Q: What does r²SCAN+rVV10 give for an MFM capacitor at 0 V (ferroelectric: tetragonal P4mm PbTiO3 (001), both electrodes: Cr (001)) (17 cation planes thick, ending in TiO2, bcc Cr strained to fit the film, abrupt single-domain model, at the interface that the polarization points toward) (remark: not checked against measurements)?
A: The surface density of contacts between the film's O and the electrode's Cr is 13.3 per nm², the minimum distance between O in the film and Cr in the electrode is 1.94 angstrom, the avg. contact length, film O to electrode Cr is 1.94 angstrom, the surface density of contacts between the film's Ti and the electrode's Cr is 33.2 per nm², the minimum distance between Ti in the film and Cr in the electrode is 2.63 angstrom and the avg. contact length, film Ti to electrode Cr is 2.72 angstrom.

Q: What does r²SCAN+rVV10 give for a short-circuited Cr(111)/Hf0.5Zr0.5O2(111)/Cr(111) capacitor with the film in the ferroelectric Pca2_1 phase (6 cation planes thick, ordered alloy, bcc Cr strained to fit the film, abrupt single-domain model, polarization counted from cubic fluorite, at the interface that the polarization points away from) (remark: not checked against measurements; the electrode is strained by up to 6.0%)?
A: The surface density of contacts between the film's O and the electrode's Cr is 15.5 per nm², the minimum distance between O in the film and Cr in the electrode is 1.89 angstrom, the avg. contact length, film O to electrode Cr is 2.03 angstrom, the surface density of contacts between the film's Hf and the electrode's Cr is 17.7 per nm², the minimum distance between Hf in the film and Cr in the electrode is 2.83 angstrom and the avg. contact length, film Hf to electrode Cr is 3.41 angstrom.